DFT results

| Compound | Symmetry | System | Theory | Calculated Eg [eV] | observed |
|---|---|---|---|---|---|
| Ga2AlAs3 | I-4m2 | - | PBE0 | 2.27 | - |
| alpha-Zr | P63/mmc | at 4.5 GPa | DFT-r2SCAN | 0.00 | Zr (hexagonal, P63/mmc) at ambient pressure: band gap = 0 eV (a metal, no gap) |